Calculated properties

compound & functional & remark & thermochemical threshold at 0 K [eV] \\
\hline
the gas-phase ion-pair formation e⁻ + LaCl2(OEt) → LaCl2⁺ + OEt⁻ + e⁻ & r²SCAN-D4//ωB97X-D3(BJ) & not checked against measurements & 9.16 \\
the gas-phase dissociative ionization e⁻ + MoCl5(NiPr2) → MoCl4(NiPr2) + Cl⁺ + 2 e⁻ & B2GP-PLYP-D3(BJ)//ωB97X-D3(BJ) & not checked against measurements; spin-contaminated & 13.83 \\
gas-phase dissociative ionization e⁻ + LaCp2(SiH3) → LaCp(SiH3)⁺ (rearranged) + Cp + 2 e⁻ & PBE0-D3(BJ)//ωB97X-D3(BJ) & not checked against measurements & 9.22 \\
gas-phase dissociative ionization e⁻ + SnMe3(OMe) → SnMe3⁺ + OCH3 + 2 e⁻ & CCSD(T)//ωB97X-D3(BJ) & not checked against measurements & 9.99 \\